DFT results

crystal & symmetry & theory & remark & formation energy from the elements [eV per atom] & measured \\
\hline
ordered In$_{0.5}$Ga$_{0.25}$Al$_{0.25}$As$_{0.25}$Sb$_{0.75}$ & Cm, monoclinic & r²SCAN & - & -0.3 & - \\
CuPtBa$_{2}$ & Amm2 & r²SCAN & - & -0.5 & - \\
AgNb$_{2}$C & P6$_{3}$/mmc & HSE & - & -0.3 & - \\
BiSnO$_{2}$Br & I4mm & r²SCAN+rVV10 & - & -1.4 & - \\
MgBa$_{2}$Se$_{2}$Cl$_{2}$ & I4/mmm & r²SCAN+rVV10+SOC & - & -2.3 & - \\
Zn$_{2}$AgSc & Fm$\bar{3}$m & r²SCAN & - & -0.3 & - \\
NbMo$_{2}$VC$_{4}$ & Cmmm & optPBE-vdW & doubtful: it includes the strain energy of another functional's geometry & -0.2 & - \\
Cs2Sn2Te5S & P1 & r²SCAN & - & -0.6 & - \\
Zr$_{3}$STe$_{5}$ & P3m1 & DFT-LDA & - & -1.0 & - \\
A15 AlMo$_{3}$ & Pm$\bar{3}$n & DFT-LDA & doubtful: it includes the strain energy of another functional's geometry & -0.3 & - \\
NaLiHgSiSe4 & I-4 & rMS-RPBEl & - & -0.7 & - \\
orthorhombic perovskite magnesium titanate & Pnma & MACE-MPA-0 (machine-learned potential) & - & -3.0 & MgTiO3 (R-3): formation enthalpy -1576.2 kJ/mol \\
ZnAgAu$_{2}$ & Cmmm & HSE & - & -0.1 & - \\
ordered Si$_{1.5}$Ge$_{1.5}$N$_{4}$ & R$\bar{3}$m & r²SCAN+rVV10 & - & -0.7 & - \\
Cs2Be2Br5Cl & Cm & GGA-PBEsol & - & -1.6 & - \\
Co$_{2}$Ru$_{3}$Ta & P$\bar{6}$m2 & AM05 & - & 0.2 & - \\